Simulation summary

amorphous mixed oxide of indium, gallium and zinc in the atomic proportions 2:3:1, Ga atom (with a share of the trapped electrons; neighbours O at 1.84, 1.90 and 1.91 Å; nearest metal Ga at 2.43 Å; 4.59 Å from the defect) at an O vacancy holding one H (charge -1; as H on metal; the missing O was bonded to 2 In and 1 Ga; nearest metals In at 1.6 Å, Ga at 2.4 Å, In at 2.4 Å, Ga at 2.8 Å and Zn at 3.1 Å) | r2SCAN ΔSCF (remark: not checked against measurements; a learned potential made the glass; metals trap two of the electrons, and in HSE06 such forms are almost never as stable as charge +1; without the cell's charged background, about 0.2 eV higher per unit of positive charge) | ΔBE(Ga 2p) relative to the Ga mean in the defect-free film: -0.40 eV